First-principles data

rutile SnO$_2$ (P4$_2$/mnm), substitutional Cd impurity at the Sn site, charge +1, spin 3/2, about C1 symmetry, nucleus: Sn with 6 O at 2.05 to 2.07 Å, 3.77 Å from the atom with the most spin, mean of 2 alike by PBEsol on HSE06 geometries (remark: another electronic state than HSE06's; the isotropic part lacks core polarization) => ¹¹⁹Sn isotropic hyperfine parameter 28.6 MHz, ¹¹⁹Sn dipolar hyperfine coupling T (A∥ = a$_{iso}$ + 2T) -1.21 MHz